Computed values

When CdZnSe2 (space group P3m1) is calculated with GGA-PBEsol, the Voigt–Reuss–Hill shear modulus is 19.64 GPa, the VRH Young's modulus is 52.81 GPa, the stiffness matrix element C11 is 80.97 GPa, the stiffness matrix element C12 is 44.18 GPa and the stiffness matrix element C13 is 38.71 GPa.
We ran MACE-MPA-0+D3(BJ) (machine-learned potential) on rhombohedral Li₂VNbO₆ (space group R-3, #148) and found that its Voigt–Reuss–Hill shear modulus is 88.88 GPa, its VRH Young's modulus is 221.7 GPa, its stiffness matrix element C11 is 272.0 GPa, its stiffness matrix element C12 is 71.13 GPa, its stiffness matrix element C13 is 97.51 GPa and its stiffness matrix element C33 is 239.7 GPa.
We ran SevenNet-0 (machine-learned potential) on rhombohedral Cd₃Sc₂O₆ (space group R3m, #160) and found that its Voigt–Reuss–Hill shear modulus is 27.26 GPa, its VRH Young's modulus is 76.04 GPa, its stiffness matrix element C11 is 164.9 GPa, its stiffness matrix element C12 is 111.5 GPa, its stiffness matrix element C13 is 86.28 GPa and its stiffness matrix element C33 is 183.3 GPa.
When hexagonal Hf₆AlSiC₄ (space group P-6m2, #187) is calculated with PET-MAD-S 1.6 (machine-learned potential), the Voigt–Reuss–Hill shear modulus is 114.9 GPa, the VRH Young's modulus is 277.5 GPa, the stiffness matrix element C11 is 315.4 GPa, the stiffness matrix element C12 is 83.84 GPa, the stiffness matrix element C13 is 93.91 GPa and the stiffness matrix element C33 is 254.8 GPa.
We ran PET-OMat-S (machine-learned potential) on orthorhombic Cu₃Ni₃In₂Sb₂ (space group Pmm2, #25) and found that its Voigt–Reuss–Hill shear modulus is 31.48 GPa, its VRH Young's modulus is 85.51 GPa, its polycrystalline Poisson's ratio ν (Hill average) is 0.358, its longitudinal acoustic velocity (polycrystalline average) is 4.121 km/s, its transverse elastic wave velocity in the polycrystal is 1.937 km/s and its Debye temperature (elastic) is 254.3 K.
We ran PET-OMat-S (machine-learned potential) on rhombohedral Li₂Ag₄PtNi (space group R-3m, #166) and found that its Voigt–Reuss–Hill shear modulus is 20.52 GPa, its VRH Young's modulus is 57.14 GPa, its stiffness matrix element C11 is 140.6 GPa, its stiffness matrix element C12 is 70.63 GPa, its stiffness matrix element C13 is 52.13 GPa and its stiffness matrix element C33 is 164.4 GPa.
When Al3PAs2 (space group Cc) is calculated with PET-MAD-S 1.6+D3(BJ) (machine-learned potential), the Voigt–Reuss–Hill shear modulus is 42.77 GPa, the VRH Young's modulus is 107.4 GPa, the highest Γ-point phonon frequency of the simulation cell is 420.4 cm-1 and the energy relative to the Imm2 ordering is -0.333 meV/atom.
When orthorhombic PdAuSn₈ (space group C222, #21) is calculated with SevenNet-0 (machine-learned potential), the Voigt–Reuss–Hill shear modulus is 7.83 GPa and the VRH Young's modulus is 22.30 GPa.